DFT results

When tetragonal Cu4SrBaO4 (space group I-4m2) is calculated with PBE+U (remark: doubtful: it includes the strain energy of another functional's geometry), the energy of mixing ΔE_mix (reference states: SrCu2O2 and BaCu2O2, both in space group I41/amd) is 8.724 meV atom⁻¹.